Simulation summary

- CaNi3ZnAl (P2/m), -0.5% uniaxial strain along [100]: DFT-HSE06 computed band-gap energy 0.0 eV
- Cs2CdTe2 (Ibam): DFT-HSE06 computed band-gap energy 2.7 eV
- Cu₂GaAlSe₃S (P1): r2SCAN+D3(BJ) computed band-gap energy 1.1 eV
- InGaAlAs₃ (Imm2): DFT-HSE06 computed band-gap energy 1.3 eV